Calculated properties

According to DFT (r2SCAN), Sr2PbTi3O9 in P4/mmm has a V/N of 12 A^3/atom.